Calculated properties

## BaRh6P4 (space group I4/mmm)
r²SCAN results
density: 8.03 g/cm³
energy above competing phases: -8 meV/atom
cohesive energy: 5.35 eV/atom
states at Fermi level: 0.28 per eV per atom

## rhombohedral GaCrV2O6 (space group R3), double counting: following, kelvin: 600
PBEsol+DMFT at 600 K, paramagnetic results
gap of the paramagnet by DMFT: 1.0 eV
paramagnet's largest lasting local moment along one axis by DMFT: 2.9 μB
largest instantaneous local moment along one axis by DMFT: 3.04 μB